DFT results

We ran HSE06 (partly with r²SCAN force constants) + T-matrix on zinc-site yttrium (Y$_{\mathrm{Zn}}$) in ZnInGaO$_4$ (space group R3m) (ordered cell, defect charge +1) (remark: not checked against measurements; the defect's scattering is probably a little low; a charged defect's resonance can depend on the cell's size; the real, disordered material conducts heat much less well) and found that its minimum resonant phonon-scattering frequency, sharp or broad, from the phase shifts δ(ω) is 5.5 THz.
When B on In's site in bixbyite In2O3 (space group Ia-3) (C2-symmetric In site, charge +2, B relaxed off the site) is calculated with PBEsol (partly with r²SCAN force constants) + T-matrix (remark: not checked against measurements; the defect's scattering is probably a little low; a charged defect's resonance can depend on the cell's size), the minimum resonant phonon-scattering frequency, sharp or broad, from the phase shifts δ(ω) is 2.7 THz.
We ran r²SCAN + T-matrix on Ga on Si's site in 4H-SiC (space group P63mc) (4H polytype, hexagonal (h) Si site, charge -1) (remark: not checked against measurements; the defect's scattering is probably a little low; a charged defect's resonance can depend on the cell's size) and found that its minimum resonant phonon-scattering frequency, sharp or broad, from the phase shifts δ(ω) is 6.1 THz.
When Ta on Ga's site in beta-Ga2O3 (space group C2/m) (octahedral Ga site, charge +2) is calculated with HSE06 (partly with r²SCAN force constants) + T-matrix (remark: not checked against measurements; the defect's scattering is probably a little low; a charged defect's resonance can depend on the cell's size), the minimum resonant phonon-scattering frequency, sharp or broad, from the phase shifts δ(ω) is 2.3 THz.
When tin-site aluminum (Al$_{\mathrm{Sn}}$) in cassiterite (SnO$_2$) (defect charge of -1) is calculated with HSE06 (partly with r²SCAN force constants) + T-matrix (remark: not checked against measurements; the defect's scattering is probably a little low; a charged defect's resonance can depend on the cell's size), the minimum resonant phonon-scattering frequency, sharp or broad, from the phase shifts δ(ω) is 4.6 THz.
When Mg on B's site in BN (space group F-43m) (charge -1) is calculated with PBEsol (partly with r²SCAN force constants) + T-matrix (remark: not checked against measurements; the defect's scattering is probably a little low; a charged defect's resonance can depend on the cell's size), the minimum resonant phonon-scattering frequency, sharp or broad, from the phase shifts δ(ω) is 9.3 THz.
When interstitial Cu in zinc-blende AlAs (space group F-43m) (charge +1) is calculated with PBEsol (partly with r²SCAN force constants) + T-matrix (remark: not checked against measurements; the defect's scattering is probably a little low; a charged defect's resonance can depend on the cell's size), the minimum resonant phonon-scattering frequency, sharp or broad, from the phase shifts δ(ω) is 1.7 THz.